Simulation summary

crystal; space group; case; method; remark; result; experiment
TiVWMoS8; Pmm2; -; vdW-DF-cx; doubtful: the average over energy may be far from the value at the Fermi level itself, and can even change the other way; density of states within about 0.4 eV of the Fermi level 0.487 states/eV per atom; -
LiAuS; Fddd; neutral S-on-Au antisite defect, 24-atom cell; DFT-PBE; -; "net spin moment of the cell 0.996 μB; largest spin moment on one atom 0.183 μB"; -
orthorhombic antimony(III) selenide; Pnma; sheet, 2 layers; PBEsol+D3; -; electron affinity 4.2 eV; Sb2Se3 (Pnma): electron affinity 4.15 eV
ordered Sn0.5Si0.5C; Cm; -; DFT-PBEsol; -; "highest zone-centre vibration of the computed cell 814.4 cm⁻¹; energy of mixing from SiC and SnC in the P63mc structure 36.22 meV/atom"; -
ordered Hf0.5Ti0.5O2(100); C2/m; 15.1 Å film; DFT-PBEsol; -; ionization potential 6.0 eV; -
TaMoS2Se2; P3m1; Cl atom occupying a S lattice site (next to 3 Mo), under -1.5% of biaxial strain in the (0001) plane, 12.5% Cl; PBE+D3(BJ); -; "lattice constant a 3.241 Å; lattice constant c 12.24 Å; mean distance from the doped site to its 3 nearest neighbours 2.470 Å; change in volume per atom -1.333 %"; -
phenacite-type germanium(IV) nitride(0001); -; 6.2 Å film; HSE06@PBE; -; theoretical smallest direct gap 2.304 eV; -
BiSbSe2I2; P21/m; sheet, 2 layers; HSEsol; -; ionization potential 6.3 eV; -
CdHgS2; P3m1; (11-20) surface, 6.2 Å film; HSE06@PBE; -; theoretical smallest direct gap 2.548 eV; -
ordered Hf0.5Zr0.5O2(110); I41/a; 3.6 Å film; DFT-PBEsol; -; electron affinity 2.5 eV; -
BiSb3Se4Te2; Pm; sheet, 2 layers; PBE+D3(BJ); -; "mean distance to the nearest neighbour 2.853 Å; height between the outermost atoms 16.84 Å; mean spacing of the layers 9.627 Å"; -
ordered Sn0.25Ge0.125Si0.625; R3m; Al atom occupying a Si lattice site (next to 4 Si), 1 in 20; DFT (r2SCAN); -; "lattice constant a 4.072 Å; lattice constant c 40.12 Å; mean distance from the doped site to its 4 nearest neighbours 2.464 Å; change in volume per atom 0.613 %"; -